Q: What does r2SCAN meta-GGA give for a Ga atom (bonded to 4 O at 1.81 to 1.89 Å) (the 2nd highest in coupling of 4 such) in a-InGaZnO<sub>4</sub> at a low density of 4.75 g/cm³ (defect-free, quenched sample 8) (remark: such values missed their lab check; a learned potential made the glass)?
A: The C_Q (e²qQ/h) of ⁷¹Ga is 13.5 MHz and the electric-field-gradient (EFG) asymmetry η is 0.52.